PBE0@PBE run on sinoite (disilicon dinitride oxide), under biaxial strain of -4.5% in the (010) plane finished: computed band gap = 7.96 eV
HSE06@PBE run on Sn3Hf3N8 (space group No. 166), under biaxial strain of -1% in the (11-20) plane finished: computed band gap = 1.38 eV
DFT-HSE06 run on Y2LuLaO6 (space group No. 6), [010] axis strained uniaxially by -2% finished: computed band gap = 5.39 eV
DFT-r2SCAN run on NiCo3Mn (space group No. 160), pressure: 2 GPa finished: computed band gap = 0.00 eV
DFT-HSE06 run on lead(II) metasilicate (space group No. 221), [001]–[110] shear strain: +2.25% finished: computed band gap = 2.83 eV
PW91 run on Zn5Mg3O8 (space group No. 156), [11-20]–[0001] shear strain: +1.5% finished: computed band gap = 1.38 eV
DFT-PBE run on Al5Nb (space group No. 182), [0001] axis strained uniaxially by +0.8% finished: computed band gap = 0.00 eV
DFT-r2SCAN run on WSe2, sheet, +1% biaxial strain in its plane finished: computed band gap = 1.52 eV
HSE06+D3(BJ)-ATM run on TiScLa2O6 (space group No. 87) finished: computed band gap = 0.00 eV
AM05 run on AuHf (space group No. 221) finished: computed band gap = 0.00 eV
HSE06@PBE run on GeSiN2 (space group Ima2), at 2.5 GPa finished: computed band gap = 2.38 eV
DFT (LDA) run on Ti2LaCsS6 (space group No. 187), lattice parameters set to CsLaTi2Se6 values finished: computed band gap = 0.00 eV